Simulation summary

## pre-reaction complex of the gas-phase protolysis SiHCl₃ + N₂H₄ → SiHCl₂NHNH₂ + HCl, singlet
ωB97X-D3(BJ) results
r(H–Cl) for the bond made in the reaction: 2.56 Å
Mayer bond order for the hydrogen–chlorine bond established in the course of the reaction: 0.04

## Be-doped tetragonal (P42/nmc) HfO₂ with Be on 3.12% of cation sites and compensating vacancies on 1.56% of O sites, clamped to the polar phase's (001) plane at -2% biaxial strain, in its own lowest orientation, one quasi-random Hf31BeO63 cell
DFT (PBEsol) results
remark: not checked against measurements; the tetragonal cell is distorted, and is tetragonal only on average
theoretical VBM–CBM gap (counting any defect levels): 4.22 eV

## interstitially incorporated In in amorphous Si₄O₅N₂, charge +1, Fermi level at mid-gap, mean over cells' lowest sites
DD-PBE0 on r2SCAN geometries results
remark: not checked against measurements; a learned potential made the glass
formation energy with μ_In set to the energy of an isolated In atom: -1.76 eV

## Pca21-phase HfO₂ with Ce on 12.5% of cation sites, the Ce dopants taking adjacent cation planes normal to the polar phase's c axis in succession, stress-free, Hf28Ce4O64 cell, single domain, axis 1 the long one and 3 along the polarization as counted from fluorite
DFT-LDA results
remark: not checked against measurements
piezoelectric strain coefficient d33: -3.0 pm/V
piezoelectric strain coefficient d31: -0.6 pm/V
piezoelectric strain coefficient d32: -2.2 pm/V
piezoelectric strain coefficient d15: -0.3 pm/V
piezoelectric strain coefficient d24: 7.5 pm/V
effective piezoelectric coefficient d33,f of a clamped film along c: -4.07 pm/V